formula	case	theory	a [Å]	cell length b [Å]	⟨dNN⟩ [Å]	geometric thickness (center to center of the outermost atoms) [Å]	shortest Hf–neighbor distance in the first coordination shell [Å]	longest Hf–neighbour distance in the first coordination sphere [Å]
Hf1 S2 Se2 Sn1	2D form, uniaxially strained in-plane by -1.6%, normal to a shortest lattice vector	PBE	3.732	6.503	2.586	3.113	2.507	2.760